- Mg2Sc6Fe3Co (I4mm): PET-OMat-S (machine-learned potential) transverse speed of sound in a polycrystal 2.920 km/s, elastic Debye temperature 369.3 K
- ScRhPt2 intermetallic (P4/mmm): LDA formation energy -0.95 eV/atom
- AgCuAl4 intermetallic (P4/mmm), at the lattice parameters of AgCuGa4: PBEsol density of states within about 0.2 eV of the Fermi level 0.256 states/eV per atom
- RuTeSe (Pmn2_1): r2SCAN (remark: without LO-TO splitting) highest zone-center phonon 252 cm-1